Calculated properties

formula; case; functional; nearest surface Si distance from adsorbate H [Å]
adsorbed H on Si-precovered (15.3 nm⁻²) Ni-terminated δ-Ni₂Si(100) (cell axes ordered b < a < c); periodic surface cell of 1.05 square nanometres; rev-vdW-DF2; 1.51